Mn4Ti2O9F2 (#12); PBE+U; net magnetization 0.94 μB per atom
Sc7InN8 (R-3m); DFT (PBEsol); theoretical band gap Eg 0.16 eV
ordered Sn0.5Si0.5O2 (#5), -1% (001) biaxial strain; DFT (PBE); volume per atom 18.5 Å3/atom
WSeTe, two-dimensional (2D) nanosheet, -2% in-plane biaxial strain; DFT (PBEsol); electron band mass 0.49 m₀
TiCr2 (P63/mmc), on the lattice of HfCr2; r2SCAN meta-GGA; average nearest-neighbor distance 2.608 Å; Ti-site bond length averaged over the 16 nearest neighbours 2.956 Å
AsSbSeTe2 (#160); PBE+D3(BJ) (remark: without LO-TO splitting); highest-frequency Γ mode without LO–TO splitting 198 cm-1
FeAsS (P21/c), -4.5% biaxial strain in the (100) plane; HSEsol (remark: doubtful); theoretical band gap Eg 1.34 eV; vs lab value: unstrained FeAsS (P21/c): band gap = 0.78 eV
VTiSi (#216); DFT (PBEsol); volume per atom 17.4 Å3/atom
InTe (Fm-3m); WC (remark: doubtful); ⟨vF⟩ 10.02 10⁵ m/s
rock-salt LaP, [110], [001] shear strain component = +1.2%; AM05 (remark: doubtful); D(E) averaged from about 0.2 eV below to about 0.2 eV above EF 0.119 states/eV per atom
Sc3SnGe (#221); AM05; theoretical band gap Eg 0.00 eV
ordered Sn0.5Ge0.25Si0.25 (#115), external pressure of 1.5 GPa; GFN1-xTB (tight binding) (remark: without LO-TO splitting); highest-frequency Γ mode without LO–TO splitting 351 cm-1
SnGe (Cm); DFT-LDA; D(E) averaged from about 0.2 eV below to about 0.2 eV above EF 0.437 states/eV per atom
ZrSnSe4, two-dimensional (2D) nanosheet; DFT (PBE); workfunction 5.91 eV
SrCdPb2S6 (I-42m); DFT (PBEsol); volume per atom 26.4 Å3/atom
cubic WO3, +1% (001) biaxial strain; HSE06@PBE; theoretical band gap Eg 2.15 eV; vs lab value: unstrained WO3 (P21/c): band gap = 2.7 eV